DFT results

Compound & Space group & System & Theory & Remark & Result \\
\hline
SiO$_2$ (amorphous, 4.1 surface OH per nm²) & - & O atom (in C3H7O2V; bonded to V) of the adsorbed product of the step O-H* + O-VO(OiPr)2* → (O)2VO(OiPr)* + iPrOH (earlier: VO(OiPr)3 binds at O-H and loses OiPr as iPrOH), coverage = 0.69/nm2 & r2SCAN ΔSCF on r2SCAN+rVV10 geometries & not checked against measurements; one small patch, and a learned potential made the glass; the surface is metastable, as it has a lower form; the product may have lower forms & core-level O 1s binding-energy shift (relative to O bonded to V in gaseous VO(OiPr)3) 0.81 eV; initial-state part of the O 1s shift (relative to O bonded to V in gaseous VO(OiPr)3) 1.34 eV; final-state (screening) part of the O 1s shift (relative to O bonded to V in gaseous VO(OiPr)3) -0.53 eV \\
the reaction MoF5* → MoF4* + F* on Mo(110) precovered with 14.3 Al per nm² & - & 1.12 nm² cell & rev-vdW-DF2 & - & d$_{TS}$(Mo-F), breaking bond 2.62 Å; ν$_{imag}$ of the transition state (magnitude, slab frozen) 71 cm-1; total net Bader charge of the adsorbed species in the TS geometry -3.82 e; ZPE correction to E$_a$,fwd -0.01 eV \\
amorphous indium gallium oxide with an atomic In:Ga ratio of 2:1 & - & Ga atom (bonded to 5 O; 3.47 Å from the defect) at an O vacancy (charge 0; the missing O was bonded to 2 In and 1 Ga; nearest metals Ga at 1.6 Å, In at 2.0 Å, In at 2.6 Å, In at 3.1 Å and In at 3.4 Å) & r²SCAN & not checked against measurements; a learned potential made the glass; with the core hole its sign may differ & initial-state gallium 1s core-electron binding energy minus its mean value in the film without defects 0.04 eV; initial-state gallium 1s core-electron binding energy minus that of the same atom without the defect 0.10 eV \\
AlRh & Pm$\bar{3}$m & Au diffusing by the vacancy mechanism, substitutional on the Al site, paired with V_Al & RPBE on r2SCAN geometries & not checked against measurements & vacancy–solute binding energy, positive for attraction -0.11 eV \\
luzonite Ga3AlAs4 & P-43m & Cr on Ga's site, an ordered alloy & HSE & this method missed its lab check & most positive stable charge 1 e; lowest stable charge state -1 e \\
m-HfO$_2$ & - & Zr replacing Hf paired with S replacing O, most stable geometry for each charge state & HSE & not checked against measurements & relaxation volume in charge state 0 4.5 Å^3; formation energy sensitivity to equibiaxial tensile strain in the (001) plane for the defect with charge 0, ∂E$_{form}$/∂ε -291 meV/%; strain derivative of the defect formation energy under uniaxial tension along [100], charge state 0 -14 meV/% \\
IrF$_6$ adsorbed on the Ir(211) surface precovered with 7.3 × 10^14 CO/cm² & - & periodic surface cell of 1.09 square nanometres & rev-vdW-DF2 & the layer has a lower arrangement that the search missed & Bader charge on the adsorbate (net) -1.19 e; ΔΦ$_{ads}$ 0.89 eV; harmonic ν$_{max}$ of the adsorbate 632 cm-1 \\
OH⁻ attack on the Si-Si bond of Si(NH$_2$)$_3$-SiH$_3$ in water (cluster model of silicon-rich silicon nitride) & - & with 3 extra explicit water molecules and 1 M etchant, via an associative route & PBE0-D3(BJ)/SMD//B3LYP-D4 & this method missed its lab check; the change with temperature is unreliable & log10 of the Eyring rate constant per bond (s⁻¹) at 80 °C and 1 M etchant 2.0 \\